formula, symmetry, theory, remark, bulk elastic modulus [GPa]
Mn5CuSe6, R-3, MACE-MPA-0 (machine-learned potential), not the ground state, 56